{"compound": "Co6AlAgCu6", "space_group": "Pm", "method": "DFT (PBEsol)", "calculated band gap [eV]": 0.00}
{"compound": "HfRh6Al5", "space_group": "Cmmm", "system": "(010) face, 18.9 Å film", "method": "DFT (PBEsol)", "calculated band gap [eV]": 0.00}
{"compound": "Zr2N2O", "space_group": "C2/m", "system": "(010) surface, 6.4 Å film", "method": "DFT (r2SCAN)", "calculated band gap [eV]": 1.56}
{"compound": "Pd4Ag3Ga", "space_group": "I4/mmm", "method": "hybrid DFT (HSE06)", "calculated band gap [eV]": 0.00}
{"compound": "NdNi2GeSb", "space_group": "P4/nmm", "method": "DFT (PBEsol)", "calculated band gap [eV]": 0.00}
{"compound": "Pb4Se3Te", "space_group": "P21/m", "method": "SCAN", "calculated band gap [eV]": 0.67}
{"compound": "AgIn", "space_group": "P21/m", "system": "(100) face, 13.0 Å film", "method": "hybrid DFT (HSE06)", "calculated band gap [eV]": 0.00}
{"compound": "Ni3GaTe2", "space_group": "P63/mmc", "method": "HSE06+D3(BJ)", "calculated band gap [eV]": 0.00}
{"compound": "ordered HfSe1.5Te0.5", "space_group": "Pm", "system": "two-dimensional (2D) nanosheet, 2 layers", "method": "r2SCAN+D3(BJ)", "calculated band gap [eV]": 0.29}
{"compound": "TaFeSi", "space_group": "Pnma", "system": "(100) surface, 12.2 Å film", "method": "DFT-LDA", "calculated band gap [eV]": 0.00}
{"compound": "La8P4Se3", "space_group": "C2/m", "method": "r2SCAN+D4", "calculated band gap [eV]": 0.00}
{"compound": "Y5Te", "space_group": "P4/mmm", "system": "(110) face, 10.7 Å film", "method": "hybrid DFT (HSE06)", "calculated band gap [eV]": 0.00}